Simulation summary

* AgZn₅Al₂ intermetallic in Pbam: r2SCAN permittivity at 633 nm (ε1) -31, permittivity at 633 nm (ε2) 8.7
* MgCrB₄ (magnesium chromium boride) in I4̄m2: r2SCAN permittivity at 633 nm (ε1) 7.2, permittivity at 633 nm (ε2) 13
* YMnGe (yttrium manganese germanide) in P4/nmm: r2SCAN permittivity at 633 nm (ε1) 5.9, permittivity at 633 nm (ε2) 23
* Y₂MgPd intermetallic in P4/mmm: r2SCAN permittivity at 633 nm (ε1) -2.7, permittivity at 633 nm (ε2) 11
* La₂IrAgAu intermetallic in P4/nmm: r2SCAN permittivity at 633 nm (ε1) -5.9, permittivity at 633 nm (ε2) 18
* Ca₃Ni₃Ge (calcium nickel germanide) in Cmcm: r2SCAN permittivity at 633 nm (ε1) -4.2, permittivity at 633 nm (ε2) 13
* V4GeSiC2 in P-6m2: r2SCAN permittivity at 633 nm (ε1) -0.16, permittivity at 633 nm (ε2) 19
* NiSn₂ intermetallic in P1̄: r2SCAN permittivity at 633 nm (ε1) -11, permittivity at 633 nm (ε2) 23
* MgZnGa₂ intermetallic in P4/mmm: r2SCAN permittivity at 633 nm (ε1) -39, permittivity at 633 nm (ε2) 25
* Mg₇In₂Al₂ intermetallic in C2/m: r2SCAN permittivity at 633 nm (ε1) -35, permittivity at 633 nm (ε2) 17
* Mg₄In₂N (magnesium indium nitride) in I4₁/amd: r2SCAN permittivity at 633 nm (ε1) 10, permittivity at 633 nm (ε2) 23
* CeCoGa in C2/m: r2SCAN permittivity at 633 nm (ε1) 7.6, permittivity at 633 nm (ε2) 20